DFT results

Compound	Symmetry	Functional	Workfunction [eV]
(10-13) ordered Li<sub>2</sub>Mg<sub>0.5</sub>Hg<sub>0.5</sub> surface	P-3m1	r2SCAN	3.04
(110) Mo<sub>3</sub>Al<sub>2</sub>N surface	P4<sub>1</sub>32	r2SCAN	4.37